{"formula": "cubic MgTiRhTl", "sg": "F-43m", "xc": "PET-OMAD-S (machine-learned potential)", "volume [Å3/atom]": 16.7}
{"formula": "orthorhombic GaAlPSb", "sg": "Pmm2", "xc": "LDA", "minimum optical phonon frequency ω_min at the Γ point (imaginary modes negative) [cm-1]": 74.15}